Calculated properties

TiZrAs2 (No. 187) / DFT (r2SCAN) / spectral width of the indefinite-permittivity range 0.00 eV / average interband contribution to Im(ε) in the 800–2500 nm range 38
AuCuPtPd (No. 99) / DFT (r2SCAN) / spectral width of the indefinite-permittivity range 0.00 eV / average interband contribution to Im(ε) in the 800–2500 nm range 42
InSc2 (No. 194) / DFT (r2SCAN) / spectral width of the indefinite-permittivity range 0.00 eV / average interband contribution to Im(ε) in the 800–2500 nm range 25
aluminium (No. 166) / DFT (r2SCAN) / spectral width of the indefinite-permittivity range 0.00 eV / average interband contribution to Im(ε) in the 800–2500 nm range 87
CaRuSi (P4/nmm) / DFT (r2SCAN) / spectral width of the indefinite-permittivity range 0.09 eV / average interband contribution to Im(ε) in the 800–2500 nm range 22
Sn2Au9Ca3 (No. 71) / DFT (r2SCAN) / spectral width of the indefinite-permittivity range 0.00 eV / average interband contribution to Im(ε) in the 800–2500 nm range 51
InAu4La5 (No. 123) / DFT (r2SCAN) / spectral width of the indefinite-permittivity range 0.00 eV / average interband contribution to Im(ε) in the 800–2500 nm range 33
WNb15 (No. 65) / DFT (r2SCAN) / spectral width of the indefinite-permittivity range 0.00 eV / average interband contribution to Im(ε) in the 800–2500 nm range 14
AlCu3Sr4 (No. 25) / DFT (r2SCAN) / spectral width of the indefinite-permittivity range 0.00 eV / average interband contribution to Im(ε) in the 800–2500 nm range 27
Al8Ni4Zr (No. 139) / DFT (r2SCAN) / spectral width of the indefinite-permittivity range 0.00 eV / average interband contribution to Im(ε) in the 800–2500 nm range 39
AlZn2ZrHf (No. 38) / DFT (r2SCAN) / spectral width of the indefinite-permittivity range 0.00 eV / average interband contribution to Im(ε) in the 800–2500 nm range 38
SrYMgIn (P4mm) / DFT (r2SCAN) / spectral width of the indefinite-permittivity range 0.00 eV / average interband contribution to Im(ε) in the 800–2500 nm range 30
Sc3Au4Zn2 (C2/m) / DFT (r2SCAN) / spectral width of the indefinite-permittivity range 0.00 eV / average interband contribution to Im(ε) in the 800–2500 nm range 38
Ti5Cu (P-62m) / DFT (r2SCAN) / spectral width of the indefinite-permittivity range 0.00 eV / average interband contribution to Im(ε) in the 800–2500 nm range 50
Pd12HfLa3 (No. 123) / DFT (r2SCAN) / spectral width of the indefinite-permittivity range 0.00 eV / average interband contribution to Im(ε) in the 800–2500 nm range 6.2
ZnCuSr (No. 187) / DFT (r2SCAN) / spectral width of the indefinite-permittivity range 0.00 eV / average interband contribution to Im(ε) in the 800–2500 nm range 21
Ca3Ag2Al7 (R-3m) / DFT (r2SCAN) / spectral width of the indefinite-permittivity range 0.00 eV / average interband contribution to Im(ε) in the 800–2500 nm range 37
In2Pt4Pd2B (No. 139) / DFT (r2SCAN) / spectral width of the indefinite-permittivity range 0.00 eV / average interband contribution to Im(ε) in the 800–2500 nm range 31
CuPd3Sr4 (No. 25) / DFT (r2SCAN) / spectral width of the indefinite-permittivity range 0.00 eV / average interband contribution to Im(ε) in the 800–2500 nm range 19
Ni2Mg2La (No. 12) / DFT (r2SCAN) / spectral width of the indefinite-permittivity range 0.00 eV / average interband contribution to Im(ε) in the 800–2500 nm range 36
Y3Mg (P4/mmm) / DFT (r2SCAN) / spectral width of the indefinite-permittivity range 0.00 eV / average interband contribution to Im(ε) in the 800–2500 nm range 31
GaZn3Pt4La2 (No. 115) / DFT (r2SCAN) / spectral width of the indefinite-permittivity range 0.00 eV / average interband contribution to Im(ε) in the 800–2500 nm range 46
GaZn8Ca3 (No. 160) / DFT (r2SCAN) / spectral width of the indefinite-permittivity range 0.00 eV / average interband contribution to Im(ε) in the 800–2500 nm range 70
Cu8Ge2Si (Immm) / DFT (r2SCAN) / spectral width of the indefinite-permittivity range 0.00 eV / average interband contribution to Im(ε) in the 800–2500 nm range 40
AuPd4La (No. 65) / DFT (r2SCAN) / spectral width of the indefinite-permittivity range 0.00 eV / average interband contribution to Im(ε) in the 800–2500 nm range 27
SrCu3Ga2 (P6/mmm) / DFT (r2SCAN) / spectral width of the indefinite-permittivity range 0.00 eV / average interband contribution to Im(ε) in the 800–2500 nm range 32
Sc2CAs (No. 194) / DFT (r2SCAN) / spectral width of the indefinite-permittivity range 0.72 eV / average interband contribution to Im(ε) in the 800–2500 nm range 8.6
Sn3MoNb12 (No. 47) / DFT (r2SCAN) / spectral width of the indefinite-permittivity range 0.00 eV / average interband contribution to Im(ε) in the 800–2500 nm range 65
AgRh2Ba5 (No. 140) / DFT (r2SCAN) / spectral width of the indefinite-permittivity range 0.00 eV / average interband contribution to Im(ε) in the 800–2500 nm range 26
CaPd2Sn (Pmmn) / DFT (r2SCAN) / spectral width of the indefinite-permittivity range 0.31 eV / average interband contribution to Im(ε) in the 800–2500 nm range 23
Y4SbAsSe2 (No. 10) / r²SCAN+rVV10 / spectral width of the indefinite-permittivity range 0.00 eV / average interband contribution to Im(ε) in the 800–2500 nm range 4.1
Ga3Pd2La3 (No. 189) / DFT (r2SCAN) / spectral width of the indefinite-permittivity range 0.00 eV / average interband contribution to Im(ε) in the 800–2500 nm range 43